Computed values

compound & case & functional & remark & result \\
\hline
two-atom system of uncharged Te and Xe in free space & lowest-energy state found, with respect to the isolated atoms & scalar-relativistic ωB97M-V & not checked against measurements & interatomic potential energy U(r) at r = 0.8 Å 805.2 eV; interatomic potential energy U(r) at r = 0.9 Å 517.9 eV; interatomic potential energy U(r) at r = 1 Å 336.4 eV; interatomic potential energy U(r) at r = 1.1 Å 224.4 eV; interatomic potential energy U(r) at r = 1.2 Å 153.8 eV; interatomic potential energy U(r) at r = 1.3 Å 107.4 eV \\
two-atom system of uncharged Zn and Sn in free space & lowest-energy state found, with respect to the isolated atoms & scalar-relativistic r2SCAN & not checked against measurements & interatomic potential energy U(r) at r = 0.7 Å 695.7 eV; interatomic potential energy U(r) at r = 0.8 Å 428.6 eV; interatomic potential energy U(r) at r = 0.9 Å 270.4 eV; interatomic potential energy U(r) at r = 1 Å 168.7 eV; interatomic potential energy U(r) at r = 1.1 Å 105.1 eV; interatomic potential energy U(r) at r = 1.2 Å 66.19 eV \\
two-atom system of uncharged Mg and Sr in free space & lowest-energy state found, with respect to the isolated atoms & scalar-relativistic PBE0 & not checked against measurements & interatomic potential energy U(r) at r = 1.8 Å 8.163 eV; interatomic potential energy U(r) at r = 2 Å 5.261 eV; interatomic potential energy U(r) at r = 2.2 Å 3.624 eV; interatomic potential energy U(r) at r = 2.4 Å 2.378 eV; interatomic potential energy U(r) at r = 2.6 Å 1.576 eV; interatomic potential energy U(r) at r = 2.8 Å 1.000 eV \\
two-atom system of uncharged V and Xe in free space & lowest-energy state found, with respect to the isolated atoms & scalar-relativistic r2SCAN & not checked against measurements; r2SCAN's free V atom has a configuration that isn't the lowest in CCSD(T) & interatomic potential energy U(r) at r = 1.6 Å 18.52 eV; interatomic potential energy U(r) at r = 1.8 Å 8.720 eV; interatomic potential energy U(r) at r = 2 Å 3.959 eV; interatomic potential energy U(r) at r = 2.2 Å 1.705 eV; interatomic potential energy U(r) at r = 2.4 Å 0.678 eV; interatomic potential energy U(r) at r = 2.6 Å 0.233 eV \\
two-atom system of uncharged Zr and Pt in free space & lowest-energy state found, with respect to the isolated atoms & scalar-relativistic Hartree-Fock & not checked against measurements & interatomic potential energy U(r) at r = 0.35 Å 10507.0 eV; interatomic potential energy U(r) at r = 0.4 Å 7228.6 eV; interatomic potential energy U(r) at r = 0.45 Å 5058.2 eV; interatomic potential energy U(r) at r = 0.5 Å 3580.1 eV; interatomic potential energy U(r) at r = 0.6 Å 1928.0 eV; interatomic potential energy U(r) at r = 0.7 Å 1117.2 eV \\
two-atom system of uncharged Fe and Se in free space & lowest-energy state found, with respect to the isolated atoms & scalar-relativistic r2SCAN & not checked against measurements & interatomic potential energy U(r) at r = 1.2 Å 38.35 eV; interatomic potential energy U(r) at r = 1.3 Å 23.09 eV; interatomic potential energy U(r) at r = 1.4 Å 13.20 eV; interatomic potential energy U(r) at r = 1.5 Å 6.682 eV; interatomic potential energy U(r) at r = 1.6 Å 2.445 eV; interatomic potential energy U(r) at r = 1.8 Å -1.894 eV \\
two-atom system of uncharged Cr and Ba in free space & lowest-energy state found, with respect to the isolated atoms & scalar-relativistic PBE0 & not checked against measurements & interatomic potential energy U(r) at r = 2.2 Å 1.293 eV; interatomic potential energy U(r) at r = 2.4 Å 0.625 eV; interatomic potential energy U(r) at r = 2.6 Å 0.225 eV; interatomic potential energy U(r) at r = 2.8 Å -0.206 eV \\
two-atom system of uncharged S and Ca in free space & lowest-energy state found, with respect to the isolated atoms & scalar-relativistic PBE0 & not checked against measurements & interatomic potential energy U(r) at r = 1 Å 80.62 eV; interatomic potential energy U(r) at r = 1.1 Å 51.60 eV; interatomic potential energy U(r) at r = 1.2 Å 33.72 eV; interatomic potential energy U(r) at r = 1.3 Å 22.78 eV; interatomic potential energy U(r) at r = 1.4 Å 15.10 eV; interatomic potential energy U(r) at r = 1.5 Å 9.701 eV \\
an isolated pair of neutral Rh and Hf atoms & lowest electronic state found, relative to the separate atoms & scalar-relativistic MP2 & not checked against measurements & interatomic potential energy U(r) at r = 0.4 Å 7344.0 eV; interatomic potential energy U(r) at r = 0.45 Å 5106.9 eV; interatomic potential energy U(r) at r = 0.5 Å 3576.7 eV; interatomic potential energy U(r) at r = 0.7 Å 1067.0 eV; interatomic potential energy U(r) at r = 0.8 Å 615.3 eV; interatomic potential energy U(r) at r = 0.9 Å 357.3 eV \\
two-atom system of uncharged Ir and Bi in free space & lowest-energy state found, with respect to the isolated atoms & scalar-relativistic r2SCAN & not checked against measurements & interatomic potential energy U(r) at r = 1 Å 386.7 eV; interatomic potential energy U(r) at r = 1.1 Å 247.8 eV \\
an isolated pair of neutral Ga and Kr atoms & lowest electronic state found, relative to the separate atoms & scalar-relativistic LDA & not checked against measurements & interatomic potential energy U(r) at r = 2 Å 2.618 eV; interatomic potential energy U(r) at r = 2.2 Å 1.149 eV; interatomic potential energy U(r) at r = 2.4 Å 0.425 eV; interatomic potential energy U(r) at r = 2.6 Å 0.079 eV; interatomic potential energy U(r) at r = 2.8 Å -0.072 eV; interatomic potential energy U(r) at r = 3 Å -0.125 eV \\
an isolated pair of neutral Ru and Ba atoms & lowest electronic state found, relative to the separate atoms & scalar-relativistic CCSD(T) & not checked against measurements & interatomic potential energy U(r) at r = 0.35 Å 9071.1 eV; interatomic potential energy U(r) at r = 0.4 Å 6276.0 eV; interatomic potential energy U(r) at r = 0.45 Å 4534.9 eV; interatomic potential energy U(r) at r = 0.5 Å 3361.5 eV; interatomic potential energy U(r) at r = 0.6 Å 1903.1 eV; interatomic potential energy U(r) at r = 0.7 Å 1100.0 eV \\
two-atom system of uncharged Mo and Ru in free space & lowest-energy state found, with respect to the isolated atoms & scalar-relativistic PBE0 & not checked against measurements & interatomic potential energy U(r) at r = 1.3 Å 35.21 eV; interatomic potential energy U(r) at r = 1.4 Å 18.63 eV; interatomic potential energy U(r) at r = 1.5 Å 8.716 eV; interatomic potential energy U(r) at r = 1.6 Å 2.991 eV; interatomic potential energy U(r) at r = 1.8 Å -1.650 eV; interatomic potential energy U(r) at r = 2 Å -2.213 eV \\
two-atom system of uncharged Te and Pb in free space & lowest-energy state found, with respect to the isolated atoms & scalar-relativistic CCSD(T) & not checked against measurements; lacks spin-orbit coupling, which matters here & interatomic potential energy U(r) at r = 1.2 Å 155.1 eV; interatomic potential energy U(r) at r = 1.3 Å 101.0 eV; interatomic potential energy U(r) at r = 1.4 Å 66.23 eV; interatomic potential energy U(r) at r = 1.5 Å 43.38 eV; interatomic potential energy U(r) at r = 1.6 Å 28.06 eV; interatomic potential energy U(r) at r = 1.8 Å 10.43 eV \\
an isolated pair of neutral As and Sn atoms & lowest electronic state found, relative to the separate atoms & scalar-relativistic ωB97M-V & not checked against measurements & interatomic potential energy U(r) at r = 0.7 Å 801.0 eV; interatomic potential energy U(r) at r = 0.8 Å 490.9 eV; interatomic potential energy U(r) at r = 0.9 Å 299.4 eV; interatomic potential energy U(r) at r = 1 Å 184.2 eV; interatomic potential energy U(r) at r = 1.1 Å 115.5 eV; interatomic potential energy U(r) at r = 1.2 Å 73.76 eV \\
an isolated pair of neutral Ti and Au atoms & lowest electronic state found, relative to the separate atoms & scalar-relativistic PBE0 & not checked against measurements & interatomic potential energy U(r) at r = 0.3 Å 9737.7 eV; interatomic potential energy U(r) at r = 0.35 Å 6516.6 eV; interatomic potential energy U(r) at r = 0.4 Å 4463.2 eV; interatomic potential energy U(r) at r = 0.45 Å 3139.4 eV; interatomic potential energy U(r) at r = 0.5 Å 2272.7 eV; interatomic potential energy U(r) at r = 0.6 Å 1263.2 eV \\
an isolated pair of neutral O and Cs atoms & lowest electronic state found, relative to the separate atoms & scalar-relativistic MP2 & not checked against measurements & interatomic potential energy U(r) at r = 0.5 Å 871.3 eV; interatomic potential energy U(r) at r = 0.6 Å 499.1 eV; interatomic potential energy U(r) at r = 0.7 Å 305.1 eV; interatomic potential energy U(r) at r = 0.8 Å 191.8 eV; interatomic potential energy U(r) at r = 0.9 Å 118.6 eV; interatomic potential energy U(r) at r = 1 Å 71.40 eV \\